Calculated properties

- amorphous InGaZnO4 of low density (4.75 g/cm³), Zn atom (bonded to 4 O; 3.84 Å from the defect) at interstitial H (charge -1; as a hydroxyl; nearest metals Ga at 2.6 Å, In at 2.9 Å, In at 3.0 Å, Ga at 3.8 Å and Zn at 3.8 Å): r2SCAN (remark: such values missed their lab check; a learned potential made the glass; metals trap two of the electrons, and in HSE06 such forms are almost never as stable as charge +1; the sign means little, as η is near 1) quadrupole coupling C_Q of ⁶⁷Zn -19.2 MHz, field-gradient asymmetry η 0.98